Compound; Space group; Case; Functional; Remark; Result; observed
LaZnHfAs3; P21/m; -; PET-MAD-S 1.6 (machine-learned potential); -; mean atomic volume 23.0 Å³/atom; -
Sn3SeTe2; P-3m1, No. 164; at the lattice parameters of Pb3SeTe2; hybrid DFT (HSE06); -; calculated minimum direct band gap 0.349 eV; -
MgCl2; -; two-dimensional crystal, in-plane εxx = εyy = -0.5%; DFT (r2SCAN); -; "hole effective mass mh* harmonically averaged over directions 0.953 m_0; strain energy per atom 0.504 meV atom⁻¹; avg. in-plane σ2D (tension > 0) -0.279 N/m"; -
HfZrSn2S8; C2/m, No. 12; -1.2% equibiaxial strain in (001); DFT (PBEsol); doubtful: the gap is so narrow that the bands may be inverted; hole effective mass mh* harmonically averaged over directions 0.606 m_0; -
SrAuO2; P4/mmm, No. 123; -; DFT (PBEsol); -; calculated band gap 0.00 eV; -
CeCo3B2; P6/mmm, No. 191; -; DFT (PBEsol); -; "unit-cell parameter a 4.964 angstrom; c-axis length 2.995 angstrom; density ρ 8.796 g/cm^3; mean NN distance 2.205 angstrom"; a = 5.058 Å (298 K)
K3MnZn2F9; P63/mmc; -; PBE+U; -; net spin moment 0.33 μB per atom; -
CsPdC2N2Br; I4/mmm, No. 139; under 2 GPa; TASK; -; calculated band gap 1.12 eV; -
La2YNi9; R-3m; -; PET-OMat-S (machine-learned potential); -; incompressibility 118 GPa; -
Cs2CrBr6; Fm-3m, No. 225; ε_[110] = +3%, uniaxial; hybrid DFT (HSE06); -; net spin moment 0.22 μB per atom; -
Kr; P6_3/mmc, No. 194; ε_[1-100] = +1%, uniaxial; TASK; -; electron band mass 0.54 m_0; unstrained Kr (solid, Fm-3m): electron mass = 0.5 m_e (from Wannier series of methyl iodide impurity, impurity absorption spectra)
Ag2CrO2; P-3m1; spins 120° spiral; DFT-LDA; -; net spin moment 0.00 μB per atom; -